| Compound | Space group | System | Functional | Remark | Result | experiment |
|---|---|---|---|---|---|---|
| CdPt2Sr | Cmcm, #63 | - | PBE | - | formation enthalpy -0.52 eV per atom | - |
| AuEu | Cmcm, #63 | - | r2SCAN | - | average volume per atom 27.2 Å³ per atom | - |
| CuLuS3Sr | Cmcm, #63 | - | r²SCAN+rVV10 | - | formation enthalpy -1.94 eV per atom | - |
| ZrRhBi | F-43m | - | r2SCAN | - | ρ 10.18 g/cm^3; decomposition energy ΔEd (compound minus competing phases) -235 meV atom⁻¹; cohesive energy per atom 5.31 eV per atom | - |
| BiCoS3 | Pnma | - | r²SCAN+rVV10 | - | average volume per atom 18.7 Å³ per atom | - |
| 3R-AgCrO2 | - | double counting: following, kelvin: 600 | PBEsol+DMFT at 600 K, paramagnetic | - | DMFT bandgap Eg in the PM phase 2.1 eV; largest screened local moment along one axis from paramagnetic DMFT 2.9 Bohr magnetons; largest DMFT instantaneous local moment m_inst along the spin quantisation axis 3.06 Bohr magnetons | AgCrO2 (R-3m): band gap 1.68 eV |
| CoFeSiO4 | Cc | - | r²SCAN+U | - | magnetic moment 0.00 μB/atom | - |
| Ho3InNF | P4/mmm | - | r2SCAN | 4f moments left out | magnetic moment 0.00 μB/atom | - |
| CsO6SbTe | Imma, #74 | - | r2SCAN | - | shear elastic modulus 90 GPa; Young's modulus E 220 GPa | - |
| Al2NiS4 | P3m1, #156 | - | r2SCAN | - | formation enthalpy -1.01 eV per atom | - |
| CoFeP | F-43m, #216 | - | PBE | - | ρ 6.31 g/cm^3; decomposition energy ΔEd (compound minus competing phases) 302 meV atom⁻¹; cohesive energy per atom 4.73 eV per atom; density of states at the Fermi level 0.62 per eV per atom | - |
| Sc2PdAl3 | R-3m | - | r2SCAN | - | magnetic moment 0.00 μB/atom | - |
| CuS8V4 | F-43m, #216 | - | PBEsol | - | average volume per atom 16.1 Å³ per atom | - |
| As4CaGa4Na | P-3m1, #164 | - | r2SCAN | - | calculated electronic band gap 0.00 eV | - |
| GdMgNi4 | F-43m | - | r2SCAN | - | average volume per atom 14.1 Å³ per atom | - |
| F5MnSr | C2/c, #15 | - | r²SCAN+U | - | max. atomic moment 3.25 Bohr magnetons; magnetization 0.00 T; energy gain of the FM state over the most stable alternative spin configuration -24 meV per magnetic atom | - |
| Cu3NaO2 | Ibam, #72 | - | PBE | - | magnetic moment 0.00 μB/atom | - |
| Br2CoO2Sr2 | I4/mmm, #139 | - | r²SCAN+rVV10 | - | magnetic moment 0.00 μB/atom | - |
| BeF2 | P63/mmc | - | r2SCAN | - | magnetic moment 0.00 μB/atom | - |
| Pd3S4Se2 | C2/c, #15 | - | r2SCAN | - | O2 mass uptake (step 1) 10.6 % | - |
| Br6Rb2Re | P-3m1, #164 | - | r²SCAN+rVV10 | - | magnetic moment 0.00 μB/atom | - |
| F6PbPt | R-3, #148 | - | DD-r²SCANH with spin-orbit coupling | - | minimum direct energy gap less the fundamental gap with the dielectric-dependent hybrid DD-r²SCANH 0.46 eV | - |
| Nd3MgRu2 | P4/mmm | - | PBE | - | shear elastic modulus 21 GPa; Young's modulus E 56 GPa | - |
| BeCl4Fe2S | I4_1/amd, #141 | - | r²SCAN+U | - | maximum altermagnetic spin splitting 0.33 eV; mean altermagnetic band splitting 0.056 eV; energy gain of the most stable altermagnetic configuration over the lowest non-altermagnetic one 6.6 meV per magnetic atom | - |